Calculated properties

| formula | symmetry | case | method | remark | result |
|---|---|---|---|---|---|
| the gas-phase dissociative electron attachment e⁻ + InH(NH2) → InH⁻ + NH2 | - | - | r²SCAN-D4//ωB97X-D3(BJ) | not checked against measurements | thermochemical threshold at 0 K 1.24 eV |
| Si | Fd3̄m, #227 | zinc interstitial at the extrinsic Frank partial, Burgers vector 1/3⟨111⟩, line along ⟨110⟩, fault plane (111), core structure: 5/7 ring, with every atom fourfold, one defect per 15.4 Å of line | r²SCAN | this method missed its lab check | Eb to the dislocation (Eb > 0 attractive), EF − E_VBM = 0.16 eV 1.11 eV; Eb to the dislocation (Eb > 0 attractive), EF − E_VBM = 0.42 eV 1.35 eV |
| monoclinic (P21/c) HfO₂ with Sc on 3.12% of cation sites and F on 1.56% of anion sites | - | fully relaxed Hf₃₁ScO₆₃F supercell, one special quasi-random structure | r²SCAN | not checked against measurements | shortest lattice parameter of the pseudocubic cell 5.116 Å; pseudocubic lattice parameter bpc, with apc ≤ bpc ≤ cpc 5.179 Å; maximum pseudocubic lattice parameter 5.296 Å |
| InCl3 adsorbed on bare bixbyite In2O3(111) | - | coverage 0.56 per nm², intact | HSE06-D3//r²SCAN+rVV10 | not checked against measurements; counts from the monomer, though the vapour can be largely dimers | adsorption energy (negative if bound) -2.88 eV |
| Al₂Cu | I4/mcm, #140 | Mg dopant on an Al site | LAK + defect scattering theory | not checked against measurements | isotropic average of the dilute-limit defect resistivity per at.% 2.56 μΩ cm per at.% |
| 4H-SiC | P63mc | N on C's site next to interstitial F, 4H polytype, charge +1, spin 1/2, on the quasi-cubic site of C, about Cs symmetry, nucleus: Si with 4 C at 1.87 to 1.91 Å, 2.44 Å from the atom with the most spin | DD-PBE0 on HSE06 geometries | this charge is never the stable one; the isotropic part lacks core polarization | ²⁹Si Fermi contact term -20.8 MHz; ²⁹Si anisotropic HFCC A_aniso (A∥ = A_iso + 2A_aniso) -0.21 MHz |
| electron-induced cleavage of a free Ir(SiH₃)(CO) molecule into neutral Ir(SiH₃), the CO⁺ fragment ion and 2 outgoing electrons | - | - | PBE0-D3(BJ)//ωB97X-D3(BJ) | not checked against measurements; includes a large, rough spin-orbit shift | thermochemical threshold at 0 K 16.59 eV |
| zinc-blende GaSb | F-43m | W on Ga's site | r²SCAN+rVV10 | - | Bader charge of the W atom in charge state +1 0.56 e |
| a-InGaZnO (In:Ga:Zn = 1:1:2) | - | O atom (bonded to 1 Ga and 3 Zn; 3.23 Å from the defect) at interstitial H (charge +1; as a hydroxyl; nearest metals Zn at 2.5 Å, Zn at 2.6 Å, In at 2.8 Å, Zn at 2.8 Å and Zn at 2.9 Å) | r²SCAN | such values missed their lab check; a learned potential made the glass | ¹⁷O quadrupole coupling C_Q (eQV_zz/h) 3.47 MHz; η (EFG) 0.78 |
| B₂CoMo₂ | Immm, #71 | r2SCAN-optimized geometry with lattice parameters a < b < c | HSE06 + Boltzmann transport with a constant mean free path | the same calculation in r2SCAN missed its lab check | low-field Hall coefficient R0 for H ∥ a at T = 295 K 0.988 ×10⁻¹⁰ m³/C; ordinary Hall coefficient R0 at 295 K in a weak field parallel to b (negative for electron-like carriers) 0.989 ×10⁻¹⁰ m³/C; initial slope dρ_H/dB of the ordinary Hall resistivity at 295 K for B ∥ c (negative if electron-like) 2.49 ×10⁻¹⁰ m³/C; orientationally averaged weak-field ordinary Hall coefficient at 295 K 1.49 ×10⁻¹⁰ m³/C |
| F dopant at the O site of amorphous In-Ga-O with cation ratio In:Ga = 1:5 | - | O site originally coordinated by three Ga atoms at 1.84, 1.84 and 1.92 Å | HSE06 (relaxed in HSE06) | a learned potential made the glass; not checked against measurements; one site in one model | (−/+) thermodynamic transition level below the conduction band edge -0.16 eV |
| zinc blende SeZn | - | Ru dopant on a Zn site | DD-RSH-CAM | - | nearest-neighbour Ru–Se distance, charge state +2 2.36 Å; Ru displacement from the ideal lattice site, charge state +2 0.07 Å; nearest-neighbour Ru–Se distance, charge state +1 2.39 Å; Ru displacement from the ideal lattice site, charge state +1 0.11 Å; nearest-neighbour Ru–Se distance, charge state 0 2.52 Å; Ru displacement from the ideal lattice site, charge state 0 0.02 Å |
| CH₃C(CH₂)C(CH₂)CH₂* → CH₃C(CH)C(CH₂)CH₂* + H* on Ru(101̄5) | - | - | rev-vdW-DF2 | this method missed its lab check | reaction barrier measured from the adsorbed reactant 0.59 eV |
| the gas-phase dissociative electron attachment e⁻ + GaFBr2 → GaFBr + Br⁻ | - | - | B2GP-PLYP-D3(BJ)//ωB97X-D3(BJ) | not checked against measurements | thermochemical threshold at 0 K 0.29 eV |
| a-InGaZnO (In:Ga:Zn = 1:4:1) | - | Ga atom (with a share of the trapped electrons; neighbours O at 1.86 and 1.94 Å; H at 2.15 Å; nearest metal Zn at 2.40 Å; 2.15 Å from the defect) at an O vacancy holding one H (charge -1; as H on metal; the missing O was bonded to 3 Ga; nearest metals Ga at 1.8 Å, Ga at 2.2 Å, Ga at 2.4 Å, Ga at 2.8 Å and Zn at 3.2 Å) | LAK ΔSCF on r²SCAN geometries | not checked against measurements; a learned potential made the glass; it may ionize in a larger cell; metals trap two of the electrons, and in HSE06 such forms are almost never as stable as charge +1; without the cell's charged background, about 0.2 eV higher per unit of positive charge | Ga 2p binding energy relative to the average for gallium in the defect-free film -0.84 eV |
| bare Cu(111) | - | reaction [C5H4N]* + Hf(NMe2)4 → NMe2* + [C5H4N]Hf(NMe2)3* (Hf(NMe2)4 = tetrakis(dimethylamido)hafnium) at a full inhibitor layer of pyridine (bound by pyridine → C5H4N* + ½ H2; 4.7 per nm²), less one molecule per cell,, 1.48 nm² cell | rev-vdW-DF2//r²SCAN+rVV10 | not checked against measurements; from a constrained structure, not a true saddle | apparent activation energy relative to the separated reactants 1.19 eV; activation barrier relative to the adsorbed state 1.96 eV |